rev-vdW-DF2 gives Ir(CH2CHCH2)(CO)3 adsorbed on Ir(111) precovered with 5.6 CO per nm² (1.61 nm² cell) (remark: a bond is so stretched that an adsorbate may be little more than its pieces; a ligand is bound by another atom than usual; an adsorbed state may be short-lived) a shortest bond from adsorbate Ir to surface Ir of 2.70 Å, a nearest surface Ir distance from adsorbate C of 1.96 Å, a d_max(Ir-C) within the adsorbate of 2.26 Å, a max. C-C bond length (adsorbate) of 1.43 Å and a d_max(C-O) within the adsorbate of 1.24 Å.